First-principles data

Y3Ni3Al8 (space group C2/m); r2SCAN; mean Bader basin volume (Y) 15.5 Å³; mean Bader basin volume (Ni) 24.7 Å³; mean Bader basin volume (Al) 15.1 Å³
EuMgZnN2 (space group P3m1); r2SCAN; magnetisation 1.21 T; spin polarisation at Fermi level 98 %
La4Pd3Ga (space group Pmm2); r2SCAN; formation energy -0.78 eV per atom
olivine-type sodium tetrachlorozincate; r2SCAN; bulk over shear modulus 2.24; longitudinal sound speed 3.59 km/s; transverse sound speed 1.90 km/s; mean sound speed 2.12 km/s; Debye temperature 216 K; minimum lattice thermal conductivity 0.48 W/(m K)
C6H6ClN5 (space group P21); r2SCAN; r2SCAN gap without the coupling 3.03 eV
Tl2UV2S6 (space group C2/m); r2SCAN; formation energy -1.22 eV per atom
TaW2 (space group P-3m1); r2SCAN; states at the Fermi level 0.40 per eV per atom
InAlSeS2 (space group Cmc21); r2SCAN+rVV10; hole density of states mass 2.0 m_e; effective density of valence states at 300 K 7e+19 per cm³; distance to the next valence band 0.21 eV
La2IrAu (space group P2_1/m); r2SCAN; volume 26.1 Å³ per atom
NiRh4 (space group I4/m); r2SCAN; log moment slope with log volume 4.17; hydrostatic bulk modulus 258 GPa
Nb4Ir5Al (space group P4/mmm); r2SCAN; volume 15.4 Å³ per atom
Ca2AgPuO6 (space group C2/m); r2SCAN; electron mass (at 14° from c) 3.2 m_e; electron mass (along b) 12 m_e; electron mass (at 14° from the normal to the bc plane) 16 m_e
La2NiGa (space group P2_1/m); r2SCAN; shear modulus 17.3 GPa; Young's modulus 47.3 GPa; Poisson ratio 0.36; density 6.74 g/cm³; hydrostatic bulk modulus 56.6 GPa; universal anisotropy index 0.98
Y2MoO3(SeO3)3 (space group P-1); r2SCAN; bulk modulus 82 GPa
SnReF6 (space group Fm-3m); r2SCAN shifted to the HSE06 gap; refractive index at long wavelengths 1.58; electronic permittivity 2.48; refractive index at 589 nm 1.60; Abbe number 32; onset of direct absorption at 1 per μm 4.22 eV; calculated onset above band gap 0.09 eV
Pt4AgBi (space group F-43m); r2SCAN; calculated band gap with spin-orbit coupling 0.00 eV
MgAu2In (space group Pmmn); r2SCAN; electrons per atom (filled shells, Au 5d) 9.7; band centre from the Fermi level (filled shells, Au 5d) -5.07 eV; electrons per atom (filled shells, In 5s) 1.4; band centre from the Fermi level (filled shells, In 5s) -6.17 eV; electrons per atom (filled shells, In 5p) 2.9; band centre from the Fermi level (filled shells, In 5p) -3.73 eV
Ba3Zn2In (space group P4/mmm); r2SCAN; interband ε2 (3 eV) 3.6; interband ε2 (5 eV) 3.2
LaNi4Cu (space group P-6m2); r2SCAN; field gradient Vzz (La) 7.65 ×10²¹ V/m²; field gradient's asymmetry (La) 0.00; quadrupole coupling size (La) 38.1 MHz; highest NQR line (La) 8.17 MHz; field gradient Vzz (Cu) -6.17 ×10²¹ V/m²; field gradient's asymmetry (Cu) 0.00
Cu3InS4 (space group Pmn21); r2SCAN; field gradient Vzz (In) -1.17 ×10²¹ V/m²; field gradient's asymmetry (In) 0.01; quadrupole coupling size (In) 21.9 MHz; highest NQR line (In) 3.65 MHz
Ca6Si3O11(OH)2 (space group P-1); r2SCAN; shear modulus 48.1 GPa; Young's modulus 123 GPa; Poisson ratio 0.28; density 2.99 g/cm³; hydrostatic bulk modulus 92.4 GPa; universal anisotropy index 0.22; vs lab value: density = 2.94 g/cm³ (dellaite, calculated from X-ray cell, synthetic)
thallium tungstate (space group P-3m1); r2SCAN; field gradient Vzz (W) -4.24 ×10²¹ V/m²; field gradient's asymmetry (W) 0.00
K3Y2CrSe6 (space group C2/m); HSE06; calculated least direct gap 2.21 eV
MgRhAsO6 (space group P-31c); r2SCAN; distance to the next valence band of its spin 0.35 eV
Nb2MnRh9 (space group P4/mmm); r2SCAN; resistivity times mean free path along worst axis 13.4 ×10⁻¹⁶ Ω m²; spin polarisation of current -12 %
C12H28O4P2PtS4 (space group P-1); r2SCAN+rVV10; electron density of states mass 9.3 m_e; effective density of conduction states at 300 K 7.1e+20 per cm³; distance to the next conduction band 0.99 eV; hole mass 13 m_e; hole density of states mass 11 m_e; effective density of valence states at 300 K 9.7e+20 per cm³
CoU2S5 (space group C2/c); HSE06; calculated least direct gap 0.98 eV
BaMoF5 (space group C2/c); r2SCAN+U; field gradient Vzz (Ba) -5.24 ×10²¹ V/m²; field gradient's asymmetry (Ba) 0.79; quadrupole coupling size (Ba) 29.9 MHz; highest NQR line (Ba) 16.5 MHz; field gradient Vzz (Mo) 10.3 ×10²¹ V/m²; field gradient's asymmetry (Mo) 0.90
BOS (space group Pm); r2SCAN+rVV10; elastic constant (C46) 2.7 GPa
Ba3Al2PuO8 (space group P-3m1); r2SCAN+U; mean Bader charge (Ba) 1.57 e; mean Bader charge (Al) 2.54 e; mean Bader charge (Pu) 2.44 e; mean Bader charge (O) -1.53 e
RbLiNbF6 (space group P-31c); r2SCAN; mean Bader basin volume (Rb) 27.1 Å³; mean Bader basin volume (Li) 2.9 Å³; mean Bader basin volume (Nb) 10.7 Å³; mean Bader basin volume (F) 16.6 Å³
BaEuFe2O5 (space group P4/mmm); r2SCAN+U; electrons per atom (filled shells, Fe 3d) 5.8; band centre from the Fermi level (filled shells, Fe 3d) -6.73 eV; electrons per atom (filled shells, O 2p) 5.1; band centre from the Fermi level (filled shells, O 2p) -4.23 eV